Simulation summary

With PBEsol, we obtain for Ga4P2NAs (Ima2) a mean separation ⟨d⟩ between nitrogen and its 4 closest neighbors of 2.055 Å.

Calculations on ordered In1.5Ga0.5AsN (Pm, monoclinic) with PBEsol yield a mean separation ⟨d⟩ between nitrogen and its 4 closest neighbors of 2.157 Å and a mean separation ⟨d⟩ between arsenic and its 4 closest neighbors of 2.563 Å.